First-principles data

compound; symmetry; case; method; WF [eV]
TlCd3Sr4; #139; (116) surface plane; DFT (r2SCAN); 2.85
CuYSb2; #129; (113) surface plane; DFT (r2SCAN); 4.12